{"compound": "barium zinc germanide (Ba8ZnGe2)", "space_group": "No. 12", "method": "r²SCAN", "largest magnetic moment from the spin density integrated over an atomic sphere [μB]": 0.25}
{"compound": "vanadium nickel silicide (VNiSi)", "space_group": "No. 62", "method": "r²SCAN", "largest magnetic moment from the spin density integrated over an atomic sphere [μB]": 1.33, "energy of the most stable non-altermagnetic spin configuration with respect to the most stable altermagnetic one [meV per magnetic atom]": -52}
{"compound": "Nb2Cr3Ir", "space_group": "P63/mmc", "method": "r²SCAN", "largest magnetic moment from the spin density integrated over an atomic sphere [μB]": 1.69}
{"compound": "ScCo6Al5 intermetallic", "space_group": "No. 65", "method": "r²SCAN", "largest magnetic moment from the spin density integrated over an atomic sphere [μB]": 0.66}
{"compound": "Zr3Fe intermetallic", "space_group": "No. 62", "method": "r²SCAN", "largest magnetic moment from the spin density integrated over an atomic sphere [μB]": 0.95}
{"compound": "double perovskite Sr2GdSbO6", "method": "r²SCAN", "largest magnetic moment from the spin density integrated over an atomic sphere [μB]": 6.84, "average spin splitting in the highest 1 eV of occupied states [eV]": 0.019, "avg. spin splitting (CBM to CBM + 1 eV) [eV]": 0.003, "energy of the most stable non-altermagnetic spin configuration with respect to the most stable altermagnetic one [meV per magnetic atom]": 0.0}
{"compound": "yttrium telluride (Y5Te)", "space_group": "No. 123", "method": "r²SCAN", "largest magnetic moment from the spin density integrated over an atomic sphere [μB]": 0.35}
{"compound": "Ti4Zn5Al2 intermetallic", "space_group": "No. 10", "method": "r²SCAN", "largest magnetic moment from the spin density integrated over an atomic sphere [μB]": 0.76}
{"compound": "Sc3Co2IrSn3 intermetallic", "space_group": "No. 189", "method": "r²SCAN", "largest magnetic moment from the spin density integrated over an atomic sphere [μB]": 1.40}
{"compound": "lanthanum iron indium germanide (La3FeIn3Ge2)", "space_group": "No. 189", "method": "r²SCAN", "largest magnetic moment from the spin density integrated over an atomic sphere [μB]": 2.68}
{"compound": "MoCr2Si", "space_group": "Ama2", "method": "r²SCAN", "largest magnetic moment from the spin density integrated over an atomic sphere [μB]": 1.83}
{"compound": "Zr2Fe intermetallic", "space_group": "No. 12", "method": "r²SCAN", "largest magnetic moment from the spin density integrated over an atomic sphere [μB]": 1.76}